iron(III) oxide (C2/c, no. 15) by HSE06 -> maximum local magnetic moment 4.00 μ_B, saturation magnetic polarisation J_s 0.54 T, lowest energy among non-FM spin configurations, referenced to FM -263 meV per magnetic atom [experiment: Fe2O3 (α, R-3c): ordered moment = 4.9 μB (for Fe, 4.2 K); Fe2O3 (γ): saturation magnetisation = 0.524 T (298 K)]
MnScO3 (P21/c, no. 14) by r2SCAN+U+rVV10 -> maximum local magnetic moment 3.33 μ_B, saturation magnetic polarisation J_s 0.90 T, lowest energy among non-FM spin configurations, referenced to FM 2 meV per magnetic atom [experiment: MnScO3 (hexagonal YMnO3 type, P63cm): ordered moment = 4 μB (for Mn, approximate, neutron diffraction)]
AgNiF3 (Cmcm, no. 63) by r2SCAN+U -> maximum local magnetic moment 1.74 μ_B, saturation magnetic polarisation J_s 0.00 T, lowest energy among non-FM spin configurations, referenced to FM -14 meV per magnetic atom
Pb3Mn2Ru2O12 (P-4m2) by r2SCAN+rVV10 -> maximum local magnetic moment 2.24 μ_B, saturation magnetic polarisation J_s 0.01 T, magnitude of the spin polarization at the Fermi level 23 %